{"compound": "amorphous SiO2 surface model (OH coverage = 4.1 nm⁻²)", "system": "band of the antisymmetric Si-O stretch of O bonded to two Si (one mode per cell) at the reacting site after the step O-H* + SiH2I2 → O-SiH2I* + HI, 1.5 nm² per periodic cell", "method": "PBEsol", "remark": "not checked against measurements; one small patch, and a learned potential made the glass; the product may have lower forms", "integrated IR absorption intensity per cell, polarised along the surface normal [km/mol]": 160}
{"compound": "otherwise H-covered Si(001)-2×1", "system": "band of the scissor of AsH2 bonded to Ge (one mode per cell) at the reacting site after the step AsH3(g) → AsH2* + H* (at the two atoms of one dimer (bare Ge and bare Ge)), 2.4 nm² cell", "method": "r2SCAN+rVV10", "remark": "not checked against measurements; this method's intensities are noisy on Si and Ge, and weak ones by twofold or more; the product may have lower forms", "integrated IR absorption intensity per cell, polarised along the surface normal [km/mol]": 0.5}
{"compound": "amorphous Si3N4 with surface NH2 (4.3 nm⁻²) and NH (4.3 nm⁻²)", "system": "band of the antisymmetric N-H stretch of NH2 bonded to Si (the lower in wavenumber of 2 such; 2 modes per cell), 1.2 nm² per periodic cell", "method": "PBEsol", "remark": "not checked against measurements; one small patch, and a learned potential made the glass", "integrated IR absorption intensity per cell, polarised along the surface normal [km/mol]": 3.9}